{"compound": "amorphous multicomponent oxide with In, Ga and Zn cations in a mole ratio of 5:1:3", "system": "O atom (bonded to 3 In and 1 Ga; 3.04 Å from the defect) at interstitial H (charge -1; as a hydroxyl; nearest metals Zn at 2.4 Å, In at 2.6 Å, In at 2.7 Å, In at 2.7 Å and In at 2.8 Å)", "method": "LAK on r²SCAN geometries", "remark": "such values missed their lab check; a learned potential made the glass; it may ionize in a larger cell; metals trap two of the electrons, and in HSE06 such forms are almost never as stable as charge +1; the sign means little, as η is near 1", "oxygen-17 quadrupolar coupling C_Q [MHz]": -1.56}
{"compound": "ZrO2 (tetragonal, P42/nmc) with [Ge] = 12.5% of cation sites and the dopants filling consecutive cation planes normal to the FE-phase a axis one by one", "system": "Zr28Ge4O64 supercell, zero stress", "method": "r²SCAN+rVV10", "remark": "the tetragonal cell is distorted, and is tetragonal only on average", "Ge effective coordination number": 4.7, "mean bond length of germanium atoms [Å]": 1.849, "Zr effective coordination number": 6.6, "mean bond length of zirconium atoms [Å]": 2.145, "O effective coordination number": 3.0, "mean bond length of oxygen atoms [Å]": 2.085}
{"compound": "Ir(111) slab with a p(2×2) array of O adatoms in threefold fcc positions (¼ monolayer)", "system": "Cl atom (bonded to Ti; one of 2 alike) of intact adsorbed TiCl4, at a coverage of 0.98/nm²", "method": "r²SCAN ΔSCF on r²SCAN+rVV10 geometries", "remark": "its lab check passed, but had no case like this", "chlorine 2p3/2 electron binding energy below the Fermi level after calibration against a single experimental peak [eV]": 197.58}
{"compound": "the reaction cyclo[C(CC)CHCHCCHCH]* + O* → cyclo[C(CC)CCHCCHCH]* + OH* on Ru(10-11)", "method": "r²SCAN+rVV10//rev-vdW-DF2", "remark": "the same calculation in rev-vdW-DF2 missed its lab check", "activation energy relative to the separately adsorbed reactants [eV]": 1.88}
{"compound": "NH3* + O* → NH2* + OH* on Si-terminated CoSi2(111)", "method": "harmonic transition-state theory on RPBE//rev-vdW-DF2", "log10(k_rev/s⁻¹) at 300 °C, per site at unit coverages": 8.3}
{"compound": "interstitial O in amorphous InGaZnO4 (cooled at 3 K/ps)", "system": "mean over sites, Fermi level at the conduction band minimum, against ½O2", "method": "hybrid DFT (HSE06)", "remark": "a learned potential made the glass; not checked against measurements, and a related check on crystals missed", "defect formation energy E^f[X^q] for q = 0 [eV]": 1.00, "defect formation energy E^f[X^q] for q = -2 [eV]": -0.89}
{"compound": "amorphous multicomponent oxide with In, Ga and Zn cations in a mole ratio of 3:2:1", "system": "In atom (bonded to 6 O at 2.10 to 2.45 Å), quenched, defect-free, sample ID 2", "method": "HSE06 on r²SCAN geometries", "remark": "such values missed their lab check, which had only other elements; a learned potential made the glass", "¹¹⁵In C_Q [MHz]": -257}
{"compound": "amorphous HfO2 with 6.7 OH/nm²", "system": "reaction Hf(NEtMe)4 → HfC12H32N4(H)* (in which the surface's O-H bond parts, with what it took from the surface in brackets; Hf(NEtMe)4 = tetrakis(ethylmethylamido)hafnium) at a full inhibitor layer of bis(dimethylamino)dimethylsilane (bound by SiMe2(NMe2)2 + H* → SiC4H12N* + C2H7N; 1.7 per nm²), less one molecule per cell,, 1.19 nm² supercell, gas pressure 10 Pa", "method": "transition-state theory on ωB97M-V//r²SCAN+rVV10", "remark": "not checked against measurements; a product has no bond to the surface, and might desorb; crowded by its periodic images; one patch of a glass that a learned potential made; the product can fall back, so it assumes a further step that takes 1 s; with estimated vibrations", "log10(net TOF / s⁻¹) at 150 °C, without competing reactions": -2.9, "log10(net TOF / s⁻¹) at 250 °C, without competing reactions": -4.7, "log10(net TOF / s⁻¹) at 350 °C, without competing reactions": -7.2}
{"compound": "SiF3 adsorbed on Rh(111)", "method": "rev-vdW-DF2", "Bader net charge Q_ads [e]": 0.15, "ΔWF on adsorption, 1.01 nm² per adsorbate [eV]": 0.69, "highest-frequency harmonic mode of the adsorbate [cm^-1]": 854}
{"compound": "clean (111)B surface of InAs with 2×2 reconstruction", "system": "reaction H2S(g) → SH* + H* (dissociative adsorption) at two atoms of one trimer (bare As and bare As), 1.92 nm² surface cell", "method": "RPBE//r²SCAN+rVV10", "remark": "not checked against measurements; other bonds change too", "reaction energy relative to the separated reactants [eV]": 1.33}
{"compound": "isolated neutral V–Ga atom pair", "system": "for the lowest-energy unrestricted determinant found", "method": "scalar-relativistic r²SCAN", "⟨S²⟩ value at R = 0.6 Å": 2.02, "⟨S²⟩ value at R = 0.7 Å": 2.02, "⟨S²⟩ value at R = 0.8 Å": 2.02, "⟨S²⟩ value at R = 0.9 Å": 2.01, "⟨S²⟩ value at R = 1 Å": 2.10, "⟨S²⟩ value at R = 1.1 Å": 2.13}
{"compound": "amorphous multicomponent oxide with In, Ga and Zn cations in a mole ratio of 1:3:6", "system": "Zn atom (bonded to 4 O; 2.40 Å from the defect) at interstitial H (charge +1; as a hydroxyl; nearest metals Zn at 2.4 Å, Zn at 2.5 Å, Zn at 2.6 Å, Zn at 2.8 Å and Zn at 2.9 Å)", "method": "HSE06 on r²SCAN geometries", "remark": "such values missed their lab check; a learned potential made the glass; includes a lasting rearrangement of the glass", "⁶⁷Zn NQCC (C_Q) [MHz]": 13.2}
{"compound": "gaseous SiHBr2", "system": "name: dibromosilyl radical", "method": "CCSD(T)//ωB97X-D3(BJ)", "AIE [eV]": 7.61}
{"compound": "N migration toward the Si-terminated (021) face of ZrSi2 from below", "system": "axes c < a < b, 1.6 N atoms/nm², from its most stable site up to 2.58 Å deep to that on the surface", "method": "BEEF-vdW on rescaled rev-vdW-DF2 geometries", "remark": "not checked against measurements; a host atom moved far off its site", "Ea (overall, without ZPE) [eV]": 0.33}
{"compound": "thermal ALD of Mo on Mo(110) from Mo(PhEt)2, then O3, then H2", "system": "doses: 10 Pa for 2 s then 100 Pa for 10 s then 100 Pa for 10 s, with 5 s purges, PhEt: ethylbenzene", "method": "a mean-field microkinetic model on RPBE//rev-vdW-DF2 (worse than guessing on published processes)", "remark": "this model missed its lab check; the model has no sink for the precursor's carbon, so any that stays limits growth; saturation is unsure, as dense layers rebuild the surface; no growth of Mo; that may be false, as this functional puts deposition too far uphill", "net Mo deposition per ALD cycle at 400 °C [atoms/nm²]": 0.00}
{"compound": "gas-phase reaction ZnMe(hmds) → ZnMe + hmds", "system": "hmds: bis(trimethylsilyl)amido", "method": "ωB97M(2)//PBE0-D3(BJ)", "remark": "not checked against measurements", "bond dissociation enthalpy (BDE) at 298 K [kJ mol⁻¹]": 408.2}
{"compound": "t-zirconium oxide", "system": "Be(Zr) center", "method": "DFT (r2SCAN)", "remark": "the spin is unsure; this charge state isn't settled", "Be site-projected magnetic moment inside the PAW augmentation sphere, defect charge +4 [μB]": 0.00, "Be site-projected magnetic moment inside the PAW augmentation sphere, defect charge +3 [μB]": -0.01}
{"compound": "CaZn2", "space_group": "Imma", "system": "r2SCAN structure, axes a < b < c", "method": "r²SCAN + Boltzmann transport with a constant relaxation time", "remark": "this method missed its lab check on Hall coefficients for a constant mean free path; the mean Hall coefficient's sign depends on the scattering that is assumed", "ordinary RH at 295 K (H ∥ a, low-field limit, negative if electron-like) [×10⁻¹⁰ m³/C]": -1.68, "ordinary RH at 295 K (H ∥ b, low-field limit, negative if electron-like) [×10⁻¹⁰ m³/C]": 1.64, "RH (ordinary, B → 0, B ∥ c, T = 295 K, negative if electron-like) [×10⁻¹⁰ m³/C]": 2.42, "directionally averaged low-field Hall coefficient R0 at T = 295 K [×10⁻¹⁰ m³/C]": 0.793}
{"compound": "wz-ZnO with a cation-site Mg concentration of 50%", "system": "(0001) film, -1% biaxial strain, Zn24Mg24O48 SQS cell, homogeneous polarization switching via the h-BN-like structure", "method": "DFT (r2SCAN)", "remark": "not checked against measurements", "polarization switching barrier [meV per formula unit]": 237.9, "energy of the switched state referenced to the as-built state, dopants staying on the same sites [meV per formula unit]": 0.0}
{"compound": "an isolated pair of neutral Ar and Pd atoms", "system": "lowest electronic state found", "method": "scalar-relativistic r²SCAN", "HOMO eigenvalue at an interatomic distance of 1.2 Å [eV]": -6.40, "HOMO eigenvalue at an interatomic distance of 1.3 Å [eV]": -6.23, "HOMO eigenvalue at an interatomic distance of 1.4 Å [eV]": -6.11, "HOMO eigenvalue at an interatomic distance of 1.5 Å [eV]": -5.93, "HOMO eigenvalue at an interatomic distance of 1.6 Å [eV]": -5.64, "HOMO eigenvalue at an interatomic distance of 1.8 Å [eV]": -5.10}
{"compound": "aqueous cleavage of the Si-F bond of Si(OSiH3)3-F (a cluster model of fluorinated SiO2) by water", "system": "neat H₂O, associative path, 3 added explicit H₂O", "method": "ωB97M-V/SMD//B3LYP-D4", "remark": "this method missed its lab check", "electronic energy of INT3 (adduct) relative to the separated reactants [kJ mol⁻¹]": -11.0, "electronic energy of the fourth transition state relative to the separated reactants (Si-F breaks and 2 H transfers) [kJ/mol]": 5.8, "electronic energy of the post-reaction complex with respect to the separated reactants [kJ mol⁻¹]": -15.2}
{"compound": "interstitial hydrogen in amorphous indium gallium zinc oxide (In:Ga:Zn = 2:1:2)", "system": "q = -1, hydroxyl, d(O–Zn) = 1.94 Å, d(O–Ga) = 2.14 Å, d(O–In) = 2.25 Å, d(H···O) = 1.61 Å to the next O", "method": "DFT (r2SCAN)", "remark": "a learned potential made the glass; this method's wavenumbers just missed their lab check", "ν_O-H (harmonic) [cm^-1]": 2975, "O-H bond length [Å]": 1.001, "Bader net charge on hydrogen [e]": 0.62}
{"compound": "gaseous ZrF4(OMe2)", "system": "name: (dimethyl ether)tetrafluorozirconium", "method": "r²SCAN-D4//ωB97X-D3(BJ)", "remark": "not checked against measurements; the ion is at best metastable", "vertical detachment energy (VDE) of the anion [eV]": 1.07}
{"compound": "elementary reaction SiF* → F* + Si* on the Si-terminated (011) surface of PtSi in the b < a < c axis setting", "method": "r²SCAN+rVV10//rev-vdW-DF2", "remark": "the same calculation in rev-vdW-DF2 missed its lab check", "reaction barrier measured from the adsorbed reactant [eV]": 0.91}